Computed values

Task: estimate the HSE06 on r2SCAN geometries result for a Zn atom (bonded to 4 O; 3.29 Å from the defect) at interstitial H (charge -1; as H on metal; nearest metals Ga at 1.6 Å, Zn at 3.1 Å, Zn at 3.2 Å, Ga at 3.2 Å and Zn at 3.3 Å) in amorphous InGaZnO4 with a low mass density of 5.24 g cm⁻³ (remark: such values missed their lab check; a learned potential made the glass; usually not the lowest form at this charge).
Answer: quadrupole coupling C_Q of ⁶⁷Zn -19.9 MHz